Simulation summary

compound; space group; method; remark; theoretical bandgap energy [eV]
rhombohedral CuCa2O2Br; R-3m; HSE06; -; 4.19
C11H13NO3S; P-1; HSE06; -; 4.59
triclinic C14H11LiO4; P-1; HSE06; -; 4.44
YCo2GeP; I4mm; HSE06; -; 0.00
KAcCuO3; C2/m; HSE06; -; 3.16
monoclinic VHf2NaF11; C2/m; HSE06; -; 4.06
monoclinic EuCrO5H; P2_1/c; HSE06; -; 3.17
cubic Cr2NiTe4; Fd-3m; HSE06; -; 0.00
orthorhombic IrY4Se3; Cmmm; HSE06; -; 0.00
rhombohedral VTlF2; R-3m; r²SCAN+U+rVV10; -; 0.00
monoclinic PaAcRb2Te4; P2/m; HSE06; -; 0.00
monoclinic Bi2SnLa4Se; P2/m; HSE06; -; 0.00
orthorhombic InZnAu5; Cmcm; HSE06; -; 0.00
cubic VNa6H8; Fm-3m; HSE06; -; 3.29
hexagonal SnTiHfC; P6_3mc; HSE06; -; 0.00
orthorhombic Cd3Er; Cmcm; r2SCAN; 4f levels left out; 0.00
orthorhombic SnGa2S4; Cccm; HSE06; -; 2.51
orthorhombic SnBa6Ge2; Immm; r2SCAN; -; 0.26
tetragonal CuRh3Y2Ge4; P-4m2; HSE06; -; 0.00
rhombohedral FeCaO3; R-3c; HSE06; -; 0.00
monoclinic ReTl2KCl8; P2/m; HSE06; -; 0.00
monoclinic Tl3O2H; C2/m; HSE06; -; 1.21
tetragonal RuMn3Sr8O16; I4/mmm; HSE06; -; 0.00
CaB2S4; Pbcn; r2SCAN; -; 2.38